## H-covered 4H-SiC(0001) with bilayer steps, apart from the reacting sites, reaction Al(CH3)3(g) → Al(CH3)2* + CH3* (dissociative adsorption) at two neighbouring atoms of a step's edge (bare C and bare C), 2.62 nm² cell
rev-vdW-DF2//r2SCAN+rVV10 results
remark: not checked against measurements
reactant adsorption energy (negative if bound): -0.46 eV
E_rxn (product vs. separated reactants): -3.30 eV

## otherwise H-covered Si(001)-2×1, with one Sb atom in the nearest like top site that isn't bonded to the site, reaction Ge2H6(g) → GeH3* + GeH3* (dissociative adsorption) at the two atoms of one dimer (bare Si and bare Si), no H on Sb, 2.36 nm² cell
RPBE//r2SCAN+rVV10 results
remark: not checked against measurements
reactant adsorption energy (negative if bound): 0.14 eV
E_rxn (product vs. separated reactants): -1.86 eV

## bare Si(100), with buckled dimers (p(2×2)), reaction GaMe3 → GaMe2* + Me* (dissociative adsorption), 1.18 nm² cell
HSE06-D3(BJ)//r2SCAN+rVV10 results
remark: not checked against measurements
E_ads before reaction (negative = bound): -0.56 eV
energy change on forming the product from the separated reactants: -3.04 eV

## clean Si(001)-2×1, reaction C2H4(g) → C2H4* (addition to dangling bonds; one C atom bonds to each site) at the two atoms of one dimer (bare Ge and bare Ge), 2.36 nm² cell
r2SCAN+rVV10 results
remark: not checked against measurements
reactant adsorption energy (negative if bound): -0.83 eV
E_rxn (product vs. separated reactants): -1.46 eV